DFT results

1. TbCu₂Al [Fm3̄m, no. 225]: r2SCAN meta-GGA formation energy per atom -0.38 eV per atom